{"formula": "hexagonal WSe2", "sg": "#187", "xc": "HSE06+D3", "mean electron mass [electron masses]": 0.48}
{"formula": "monoclinic Zr3Pt2Si4", "sg": "#12", "case": "ε_biax = -0.75% in the (010) plane", "xc": "revTPSS", "volume [Å³ per atom]": 16.3}
{"formula": "monoclinic CaLaY2Te4", "sg": "#10", "case": "+1.6% uniaxial deformation along [001]", "xc": "LDA", "density of states within about 0.2 eV of the Fermi level [states/eV per atom]": 0.548}
{"formula": "trigonal Lu2Ge2O5", "sg": "#164", "xc": "r²SCAN+rVV10", "onset of strong absorption (10 per μm) [eV]": 2.483, "reflectance at 589 nm [%]": 22.34, "refractive index at 589 nm": 2.737, "extinction coefficient at 589 nm": 0.364, "refractive index at 193 nm": 1.970, "extinction coefficient at 193 nm": 1.189}
{"formula": "trigonal Ga2Al2NP3", "sg": "#156", "case": "+3% uniaxial deformation along [0001]", "xc": "r2SCAN", "energy relative to the unstrained cell [meV/atom]": 10.02, "uniaxial stress, positive in tension [GPa]": 6.021}
{"formula": "Zr8Ru3Pd", "sg": "P4/mmm", "xc": "r2SCAN", "lowest optical phonon at the zone centre (negative if imaginary) [cm⁻¹]": 41.19}
{"formula": "orthorhombic Ag7Al", "sg": "#69", "xc": "SevenNet-0 (machine-learned potential)", "shear modulus (Hill average) [GPa]": 15.53, "Young's modulus (Hill average) [GPa]": 44.09, "Poisson's ratio (Hill average)": 0.419, "longitudinal speed of sound in a polycrystal [km/s]": 3.492, "transverse speed of sound in a polycrystal [km/s]": 1.300, "elastic Debye temperature [K]": 168.7}
{"formula": "tetragonal MnPd", "sg": "#123", "case": "uniaxial ε_[001] = +1.5%, ε_⊥ = 0", "xc": "PBEsol", "net moment [μB per atom]": 0.00}
{"formula": "Na2ZnSiSe4", "sg": "I-4", "xc": "r2SCAN", "calculated band gap [eV]": 2.88}
{"formula": "tetragonal CaBaTi2O6", "sg": "#99", "xc": "LDA (VWN)", "calculated band gap [eV]": 1.69}
{"formula": "hexagonal TiPdNiAl", "sg": "#187", "xc": "r2SCAN", "density [g/cm³]": 6.889, "mean distance to the nearest neighbour [Å]": 2.511, "lattice constant a [Å]": 4.093, "lattice constant c [Å]": 7.975, "mean distance from the Ti site to its first shell of neighbours [Å]": 2.769}
{"formula": "Hf4Fe3Pt", "sg": "Pmmm", "case": "spins alternating (100) planes", "xc": "r2SCAN", "volume [Å³ per atom]": 16.2}
{"formula": "orthorhombic YLuSi2", "sg": "#38", "xc": "PET-OMat-S (machine-learned potential)", "lowest optical phonon at the zone centre (negative if imaginary) [cm⁻¹]": 124.0}
{"formula": "tetragonal GeO2", "sg": "#141", "xc": "LDA", "energy of formation [eV per atom]": -1.84, "measured": "GeO2 (phase not stated): formation enthalpy -2.004 eV/atom (298 K)"}
{"formula": "monoclinic CsAsH", "sg": "#12", "xc": "r²SCAN50", "calculated band gap [eV]": 3.45}
{"formula": "orthorhombic CdHgZn2Te4", "sg": "#38", "case": "Cm ordering, 46% unlike pairs", "xc": "Stillinger-Weber (force field)", "bulk modulus [GPa]": 49}